{"formula": "Sc1 Zr8", "sg": "I4/mmm", "case": "(0 0 1) surface plane, 4.4 Å film", "xc": "r²SCAN", "mean nearest-neighbour (NN) spacing [angstrom]": 3.001, "geometric slab thickness excluding atomic radii [angstrom]": 2.392, "smallest interatomic separation [angstrom]": 2.968}
{"formula": "Ga1 In1 Se2", "sg": "Imm2", "case": "freestanding sheet, 1 layer", "xc": "HSE06+D3", "mean nearest-neighbour (NN) spacing [angstrom]": 2.513, "distance between the outermost atomic planes [angstrom]": 5.256, "a-axis lattice constant [angstrom]": 3.889, "b-axis lattice constant [angstrom]": 6.769}
{"formula": "Au4 Ba1 La1", "case": "(11-20)-oriented film, about 7 Å thick (on the ordered crystal's own axes), with Ag for the outermost Au", "xc": "GGA-PBEsol", "mean nearest-neighbour (NN) spacing [angstrom]": 2.920, "distance between the outermost atomic planes [angstrom]": 5.003, "shortest interatomic distance between a substituted site and the remainder of the film [angstrom]": 2.832}
{"formula": "Cu2 Hf1 Se4 Tl2", "sg": "C2/m", "case": "(0 1 0) surface plane, 5.8 Å film", "xc": "HSE", "mean nearest-neighbour (NN) spacing [angstrom]": 2.544, "geometric slab thickness excluding atomic radii [angstrom]": 6.610, "smallest interatomic separation [angstrom]": 2.382}
{"formula": "C3 Si2 W1", "sg": "I-4m2", "case": "(1 0 0) surface plane, 7.8 Å film", "xc": "r²SCAN", "mean nearest-neighbour (NN) spacing [angstrom]": 1.866, "geometric slab thickness excluding atomic radii [angstrom]": 6.537, "smallest interatomic separation [angstrom]": 1.771}
{"formula": "vanadium(IV) oxide", "sg": "P-1", "case": "(1 0 0) surface plane, 4.6 Å film", "xc": "r²SCAN", "mean nearest-neighbour (NN) spacing [angstrom]": 1.702, "geometric slab thickness excluding atomic radii [angstrom]": 2.851, "smallest interatomic separation [angstrom]": 1.678}
{"formula": "Fe2 Pt1", "sg": "I41/amd", "case": "(0 0 1) surface plane, 16.9 Å film", "xc": "GGA-PBEsol", "mean nearest-neighbour (NN) spacing [angstrom]": 2.561, "geometric slab thickness excluding atomic radii [angstrom]": 14.92, "smallest interatomic separation [angstrom]": 2.487}
{"formula": "Ag2 Au3", "sg": "I4/mmm", "case": "(1 1 0) surface plane, 6.1 Å film", "xc": "r²SCAN", "mean nearest-neighbour (NN) spacing [angstrom]": 2.861, "geometric slab thickness excluding atomic radii [angstrom]": 4.150, "smallest interatomic separation [angstrom]": 2.838}
{"formula": "NbW3Mo8", "sg": "Cmmm", "case": "(010) surface, 9.4 Å film", "xc": "r²SCAN", "mean nearest-neighbour (NN) spacing [angstrom]": 2.594, "geometric slab thickness excluding atomic radii [angstrom]": 7.804, "smallest interatomic separation [angstrom]": 2.437}
{"formula": "Ge1 Hf1 Ni1", "sg": "Pnma", "case": "(1 0 0) surface plane, 12.9 Å film", "xc": "r²SCAN", "mean nearest-neighbour (NN) spacing [angstrom]": 2.473, "geometric slab thickness excluding atomic radii [angstrom]": 12.63, "smallest interatomic separation [angstrom]": 2.306}
{"formula": "Ag8 Cu1", "sg": "P-1", "case": "(0 0 1) surface plane, 18.3 Å film", "xc": "r²SCAN", "mean nearest-neighbour (NN) spacing [angstrom]": 2.777, "geometric slab thickness excluding atomic radii [angstrom]": 17.30, "smallest interatomic separation [angstrom]": 2.665}
{"formula": "Al4 Au1 Pd1", "sg": "P4/mmm", "case": "(1 0 1) surface plane, 3.4 Å film", "xc": "r²SCAN", "mean nearest-neighbour (NN) spacing [angstrom]": 2.470, "geometric slab thickness excluding atomic radii [angstrom]": 1.197, "smallest interatomic separation [angstrom]": 2.458}
{"formula": "Hg2Zn3S4Se", "sg": "Cm", "case": "(010) surface, 5.9 Å film", "xc": "HSE", "mean nearest-neighbour (NN) spacing [angstrom]": 2.341, "geometric slab thickness excluding atomic radii [angstrom]": 4.428, "smallest interatomic separation [angstrom]": 2.264}
{"formula": "Ta2NbWC3", "sg": "R3m", "case": "(11-20) surface, 6.2 Å film", "xc": "r²SCAN", "mean nearest-neighbour (NN) spacing [angstrom]": 2.066, "geometric slab thickness excluding atomic radii [angstrom]": 4.758, "smallest interatomic separation [angstrom]": 1.977}
{"formula": "Rh1 Sn4", "sg": "Ccce", "case": "(1 1 0) surface plane, 11.1 Å film", "xc": "r²SCAN", "mean nearest-neighbour (NN) spacing [angstrom]": 2.681, "geometric slab thickness excluding atomic radii [angstrom]": 10.08, "smallest interatomic separation [angstrom]": 2.656}
{"formula": "Ag3 Ti2", "sg": "P4/nmm", "case": "(1 0 0) surface plane, 8.3 Å film", "xc": "r²SCAN", "mean nearest-neighbour (NN) spacing [angstrom]": 2.776, "geometric slab thickness excluding atomic radii [angstrom]": 6.995, "smallest interatomic separation [angstrom]": 2.668}